Simulation summary

We ran r2SCAN (VASP) on substitutional O on the Sb sublattice at an anti-phase boundary on (110) in gallium antimonide [F-43m] (net charge +1 e) (remark: the charge may not stay on the guest) and found that its Bader charge of O at the site nearest the fault plane is -1.2 e, its d<sub>min</sub>(O–Ga) at the site closest to the fault plane is 1.977 angstrom, its O off-site displacement (site nearest the fault plane) is 0.77 angstrom, its oxygen Bader net charge away from the fault (bulk-like site) is -1.2 e, its shortest O–Ga bond length far from the fault is 2.018 angstrom and its O off-site displacement (far from the fault plane) is 0.60 angstrom.
When an interstitial nitrogen atom paired with a substitutional sulfur atom on the molybdenum site in molybdenum [Im-3m] (108 atoms in the defect-free supercell) is calculated with RPBE on rescaled r2SCAN geometries (remark: not checked against measurements; the interaction reaches far, so further shells and periodic images may matter), the maximum binding energy among the configurations examined (attraction positive) is 1.001 eV.
We ran r2SCAN with HSE06 band edges on a gadolinium dopant on a silicon site (Gd<sub>Si</sub>) in hafnon (hafnium silicate) (Δμ<sub>i</sub> = 0 for all elements, relative to the elemental phases) (remark: not converged with the cell's size; the guest's 4f shell is frozen; not checked against measurements) and found that its defect formation energy E^f for a mid-gap Fermi level is 3.48 eV and its most stable charge state with the Fermi level at midgap is -1 e.
When an In atom (bonded to 6 O; 3.96 Å from the defect) at interstitial H (charge +1; as a hydroxyl; nearest metals Zn at 2.5 Å, In at 2.6 Å, In at 2.6 Å, In at 3.3 Å and Zn at 3.4 Å) in amorphous In-Ga-Zn oxide (In:Ga:Zn = 4:1:1) is calculated with r2SCAN (remark: not checked against measurements; a learned potential made the glass; without the cell's charged background, about 0.2 eV higher per unit of positive charge; with the core hole its sign may differ), the In 1s binding energy shift in the initial-state approximation, relative to the In mean in the pristine film is 0.00 eV and the initial-state In 1s core-level shift (CLS) from the same atom's binding energy in the pristine structure is 0.05 eV.
We ran r2SCAN-D4//ωB97X-D3(BJ) on an intermediate of the gas-phase reaction MoH2Cp2 + Si(OCH3)(OSiH3)3 → MoH(OSi(OSiH3)3)Cp2 + CH4 (singlet, whose only reacting bonds are the old Mo-H and the new C-H; second reactant: a molecular model of a methoxy group; surface modeled: silica) (remark: not checked against measurements) and found that its enthalpy minus the summed enthalpies of the isolated reactants, all at 298 K is 73.8 kJ mol⁻¹.
When an interstitial Y in phosphosilicate glass, one P to every eight Si (for q = 0, averaged over cells with only the lowest-energy site of each counted) is calculated with PBEsol on r2SCAN geometries (remark: not checked against measurements; the glass is a bond-switching model), the solution energy referenced to bulk Y is -1.81 eV and the solution energy relative to an isolated Y atom is -6.42 eV.
We ran transition-state theory on r2SCAN+rVV10 on one HCl molecule in a-GeSe<sub>2</sub> (closest guest–host pair H···Se at 2.20 Å, in one cell's bottleneck centred 1.69 Å from the nearest atom of the glass without the guest) (remark: not checked against measurements; a learned potential made the glass; the gas only turns or shifts at the saddle; the barrier is only a lower bound for its path; a lower path may be missing; the top is approximate, as no saddle converged; uncertain by an order of magnitude or more; a real film may be far more permeable) and found that its log10 of that cell's dilute-gas permeability in mol/(m s Pa) at 200 °C is -23.6 and its log10 of that cell's dilute-gas permeability in mol/(m s Pa) at 400 °C is -21.1.
When one H sitting in an O vacancy of amorphous Sn-Zn oxide having Sn:Zn = 1:2 (+1 charge state, H–Sn bond lengths 1.84 Å and 2.15 Å, shortest H···O distance 2.65 Å) is calculated with r2SCAN (remark: a learned potential made the glass; this method's wavenumbers just missed their lab check), the ω<sub>max</sub> of H (harmonic) is 1393 cm^-1 and the H Bader charge is -0.44 e.
When the reaction H2O2* → 2 OH* on Rh(111) precovered with 2.5 Me-amd per nm² (1.57 nm² cell, Me-amd: N,N'-dimethylacetamidinate) is calculated with rev-vdW-DF2, the d(O–O) at the saddle point for the bond being cleaved is 1.62 angstrom, the abs(ν<sub>imag</sub>) at the TS, rigid slab is 375 cm^-1, the transition-state net Bader charge of the adsorbate is -0.22 e and the zero-point energy contribution to the forward activation barrier is -0.04 eV.
When Ho-doped antipolar orthorhombic Pbca ZrO<sub>2</sub> with 6.25% Ho on the cation sites and 1.56% charge-compensating O vacancies on the O sites (fully relaxed, single Zr<sub>30</sub>Ho<sub>2</sub>O<sub>63</sub> SQS) is calculated with r2SCAN (remark: not checked against measurements; 4f levels left out), the calculated band gap (counting any defect levels) is 3.89 eV.
When gaseous Rh(EtCp)(cod) (name: (1,5-cyclooctadiene)(ethylcyclopentadienyl)rhodium) is calculated with binary-encounter-Bethe (BEB) theory on G0W0 levels//ωB97X-D3(BJ) (remark: not checked against measurements), the total ionization cross section at an incident electron energy of 8 eV is 0.340 Å², the total ionization cross section at an incident electron energy of 10 eV is 2.00 Å², the total ionization cross section at an incident electron energy of 12 eV is 4.49 Å², the total ionization cross section at an incident electron energy of 15 eV is 10.2 Å², the total ionization cross section at an incident electron energy of 20 eV is 20.6 Å² and the total ionization cross section at an incident electron energy of 30 eV is 35.2 Å².
When an O dangling bond (backed by two Hf) with Cl in place of the O near the interface of amorphous HfO2 on monolayer MoS2 (at a depth of 1.2 Å in amorphous HfO<sub>2</sub> from interface 1) is calculated with HSE06+D3(BJ) (remark: one site in one model; shallow levels aren't counted), the stable charge state q for all Fermi levels in the gap of the MoS<sub>2</sub> monolayer is 0.00 e.
We ran HSE06-D3(BJ) on r2SCAN+rVV10 geometries on one N atom on free-standing monolayer h-BN with a four-atom hole (one N and its three neighbours) (landing-site geometry) (remark: bonds of the sheet break open) and found that its total m<sub>spin</sub> is 1 Bohr magnetons and its calculated band gap at Γ for a periodic sheet of 68 atoms is 0.95 eV.
When near-interface V_O for SiO<sub>2</sub> on the polar c-plane faces of 4H-SiC (5.6 Å into the amorphous SiO2 from interface 2, the C face, (000-1), of 4H-SiC against SiO2, total charge 0, reaction: Si-Si + H2 → Si-H + H-Si) is calculated with r2SCAN + harmonic transition-state theory (remark: one path at one site in one model; only H's modes are counted; no tunnelling; not checked against measurements), the k<sub>H</sub>/k<sub>D</sub> for the forward reaction at 125 °C is 1.5, the k<sub>H</sub>/k<sub>D</sub> for the forward reaction at 400 °C is 1.8, the k<sub>H</sub>/k<sub>D</sub> for the reverse reaction at 125 °C is 2.4 and the k<sub>H</sub>/k<sub>D</sub> for the reverse reaction at 400 °C is 1.8.
When iron monoaluminide [Pm-3m] (shear plane (112), shear direction [-1-11], remaining stresses zero) is calculated with r2SCAN (remark: a lower, probably false magnetic state was set aside; run without spin, though a magnetic state lies lower at the highest stress; past the first instability in r2SCAN), the strain perpendicular to the slip plane at a shear strain of 26.2% is 4.7 %, the strain perpendicular to the slip plane at a shear strain of 27.1% is 4.9 % and the strain perpendicular to the slip plane at a shear strain of 28% is 5.1 %.
We ran r2SCAN on r2SCAN+rVV10 geometries on a C atom (bonded to N and 3 C; one of 2 alike) of intact adsorbed W(NtBu)2(NMe2)2 on amorphous Al<sub>2</sub>O<sub>3</sub> surface with OH at an areal density of 7.2 nm⁻² (at a coverage of 0.45/nm²) (remark: one small patch, and a learned potential made the glass; the surface is metastable, as it has a lower form; at best metastable, as a reacted form is lower) and found that its ground-state Bader charge of C is 0.47 e, its q<sub>Bader</sub>(C) with the core hole (hole charge included) is -0.65 e, its adsorbate Bader electron gain in the core-hole state (overstates charge transfer) is 0.10 and its range of initial-state C 1s core-level shifts among like atoms (max − min) is 0.28 eV.